delta-Al3Pd2
functional: r2SCAN
a: 4.214 Å
cell parameter along the c axis: 5.167 Å
experiment: a = 4.216, c = 5.166 Å (hexagonal, X-ray diffraction)

La2H5 in I41/amd, neutral H self-interstitial (H(i)), H-rich case, periodic cell with 28 atoms
functional: SevenNet-l3i5 (machine-learned potential)
formation energy E_f: -0.4 eV